Calculated properties

- monoclinic As2Se3 (P21/c), B on Se's site, on the 4e site with 2 As neighbours at a mean 2.41 Å: HSE06 (remark: a lower state may be missing) highest stable charge 1 e, lowest stable charge -1 e
- model native oxide of W: a-WO3, 4.1 OH nm⁻², reaction O-H* + MoO2Cl2 → O-MoO2Cl* + HCl at a full inhibitor layer of (dimethylamino)trimethylsilane (bound by SiMe3(NMe2) + H* → SiC3H9* + C2H7N; 2.7 per nm²), less one molecule per cell,, in-plane cell area 1.46 nm², pressure of the gas 10 Pa: transition-state theory on rev-vdW-DF2//r2SCAN+rVV10 (remark: not checked against measurements; one patch of a glass that a learned potential made; with estimated vibrations) log10 of the net rate per site in s⁻¹, ignoring competing reactions (250 °C) -8.4, log10 of the net rate per site in s⁻¹, ignoring competing reactions (400 °C) -6.7, log10 of the net rate per site in s⁻¹, ignoring competing reactions (550 °C) -5.6
- OsAl (Pm-3m), neutral osmium vacancy, μ_Os taken from the elemental phase: r2SCAN+rVV10 on rescaled r2SCAN geometries (remark: not checked against measurements) formation energy 1.6 eV
- gaseous YI3, name: yttrium triiodide: r2SCAN-D4//ωB97X-D3(BJ) (remark: not checked against measurements; probably a little low, as the bonds to iodine come out too short) vertical electron affinity 1.72 eV, anion vertical detachment energy 1.91 eV
- gas-phase reaction SiCl3(CH2CH2CH3) + cyclo[NHSiH2NHSiH2] → SiCl2(CH2CH2CH3)(NHSiH2NHSiH2Cl), second reactant: a molecular model of a silazane ring of two Si; surface modeled: silicon nitride: r2SCAN-D4//ωB97X-D3(BJ) (remark: not checked against measurements; a structure keeps a stray imaginary mode; part of the path wasn't followed, so the barrier may be higher) activation enthalpy at 298 K (from separated reactants, singlet path) 31.9 kJ/mol
- gaseous hexafluorobutadiene (C4F6), F atom (bonded to C; F-C 1.31 Å; one of 4 alike), isolated molecule: r2SCAN on r2SCAN+rVV10 geometries Bader charge of F (ground state) -0.64 e, Bader charge of F (with the core hole, counting its charge) 0.08 e
- Pca21-phase ZrO2 doped with 6.25% La and 3.12% Ge (cation-site basis) and containing 1.56% compensating O vacancies (O-site basis), no applied stress, one SQS realization with cell contents Zr29La2GeO63: r2SCAN (remark: not checked against measurements) computed band gap (counting any defect levels) 4.2 eV
- gas-phase reaction Cd(OiPr)2 → Cd(OH)(OiPr) + propene: r2SCAN-D4//PBE0-D3(BJ) (remark: not checked against measurements) activation enthalpy at 298 K (one step) 226.3 kJ/mol
- magnesium (I4/mmm): RPBE (remark: not checked against measurements; the lattice has imaginary phonons at 295 K in one or more functionals) ballistic conductance per area (across the (001) plane) 0.823 ×10¹⁵ S/m², ballistic conductance per area (across the (100) plane) 0.868 ×10¹⁵ S/m², ballistic conductance per area (across the (110) plane) 0.877 ×10¹⁵ S/m², ballistic conductance per area (across the (101) plane) 0.864 ×10¹⁵ S/m², ballistic conductance per area (across the (111) plane) 0.878 ×10¹⁵ S/m², ballistic conductance per area (mean over all planes) 0.872 ×10¹⁵ S/m²
- Langmuir–Hinshelwood step cyclo[C(CHCH2)CHCHCHCH](a) + O(a) → cyclo[C(CHCH)CHCHCHCH](a) + OH(a) over Ru(0001): harmonic transition-state theory on optB88-vdW//rev-vdW-DF2 (remark: the same calculation in rev-vdW-DF2 missed its lab check on barriers) log10 of the forward rate constant in s⁻¹ (200 °C, per site at unit coverages) -3.3, log10 of the forward rate constant in s⁻¹ (300 °C, per site at unit coverages) -0.4, log10 of the forward rate constant in s⁻¹ (400 °C, per site at unit coverages) 1.6, log10 of the backward rate constant in s⁻¹ (300 °C, per site at unit coverages) 4.1
- the aqueous cleavage of the Si-O bond of Si(NH2)(OH)2-OSiH3 (a cluster model of silicon oxynitride) by OH⁻, 3 further explicit waters, etchant at 1 mol/L, associative path: ωB97M-V/SMD//B3LYP-D4 (remark: this method missed its lab check) electronic energy of the reactant complex relative to the separated reactants -87.4 kJ/mol, electronic energy of the first transition state relative to the separated reactants (Si-O forms and H transfer) -33.5 kJ/mol, electronic energy of the intermediate relative to the separated reactants (adduct) -82.3 kJ/mol, electronic energy of the second transition state relative to the separated reactants (Si-O breaks) -53.5 kJ/mol, electronic energy of the product complex relative to the separated reactants -90.1 kJ/mol
- clean NiSi(010) surface (indexed in Pnma with b as the shortest axis), surface Ni atom (bonded to 4 Si, and to Cl of the adsorbate; 0.2 Å above the adsorbate-free surface's top heavy atom) beside intact adsorbed TaCl5, surface coverage 0.89 nm⁻²: PBEsol ΔSCF on r2SCAN+rVV10 geometries (remark: its lab check passed, but had no case like this; the thin slab distorts; the surface is metastable, as it has a lower form; its calibration, in a metal, may not carry over; at best metastable, as a reacted form is lower) core-level Ni 2p3/2 binding energy (from the Fermi level, calibrated to one measured line) 852.89 eV